InGaAlBP4 (Cm) by vdW-DF-cx (remark: doubtful: it includes the strain energy of another functional's geometry) → heat of formation -0.2 eV atom⁻¹